When Y4GaSb (C2/c) is calculated with DFT-r2SCAN, the intraband plasma frequency is 1.90 eV, the rms band velocity at the Fermi level is 2.48 ×10⁵ m/s, the ρ·λ is 37.8 ×10⁻¹⁶ Ω m², the ħω_p,min is 1.32 eV, the maximum Drude plasma frequency is 2.41 eV and the product of bulk resistivity and mean free path (ρ_0λ) along the optimal axis is 28.5 ×10⁻¹⁶ Ω m².